DFT results

* Sn₃Ge₅ in Pm: RPBE density of states within about 0.2 eV of the Fermi level 0.137 states/eV per atom
* CuBi2AlSe5 in P3m1: PBE+D3(BJ) density of states within about 0.2 eV of the Fermi level 0.082 states/eV per atom
* CoRu₇ in Amm2, uniaxial [001] strain of -1%: LDA density of states within about 0.2 eV of the Fermi level 0.940 states/eV per atom
* Ni3ISn2N in R3m, -1% uniaxial strain along [1-100]: vdW-DF-cx density of states within about 0.2 eV of the Fermi level 0.468 states/eV per atom